Computed values

HfZrO4 (space group Pc), La on Hf's site, net spin 2 μB at charge +1 and 1 μB at charge 0 | DD-r2SCAN (remark: the same atoms are lower as another defect) | mass-weighted atomic displacement between the relaxed +1 and 0 charge states 3.33 amu^½ Å | max. atomic displacement, +1/0 0.21 angstrom